Simulation summary

When the transition state of the gas-phase oxidative addition Rh(EtCp) + H2O → RhH(EtCp)(OH) (singlet path) is calculated with ωB97X-D3(BJ), the O-H distance (breaking bond) is 1.34 Å, the O-H Mayer bond order (breaking bond) is 0.39, the Rh-O distance (forming bond) is 2.07 Å, the Rh-O Mayer bond order (forming bond) is 0.48, the Rh-H distance (forming bond) is 1.61 Å and the Rh-H Mayer bond order (forming bond) is 0.59.

We ran ωB97X-D3(BJ) on the transition state of the gas-phase oxidative addition Ir(EtCp)(CO) + H2O → IrH(EtCp)(OH)(CO) (singlet path) and found that its O-H distance (breaking bond) is 1.31 Å, its O-H Mayer bond order (breaking bond) is 0.38, its Ir-O distance (forming bond) is 2.14 Å, its Ir-O Mayer bond order (forming bond) is 0.48, its Ir-H distance (forming bond) is 1.67 Å and its Ir-H Mayer bond order (forming bond) is 0.57.

We ran ωB97X-D3(BJ) on the gas-phase oxidative addition IrCl(CO)2 + CH3OH → IrH(CH3O)Cl(CO)2 and found that its O-H distance (broken bond, in the product) is 2.93 Å, its O-H Mayer bond order (broken bond, in the product) is 0.05, its Ir-O distance (new bond in the product) is 1.94 Å, its Ir-O Mayer bond order (new bond in the product) is 0.80, its Ir-H distance (new bond in the product) is 1.54 Å and its Ir-H Mayer bond order (new bond in the product) is 0.90.